Crystal; Space group; System; Method; Formation energy [eV]
Mn4GaAl3; Pmmm; neutral Al-on-Mn antisite (next to 6 Al, 2 Ga and 4 Mn), 32-atom cell, from the pure elements; GGA-PBEsol; 0.5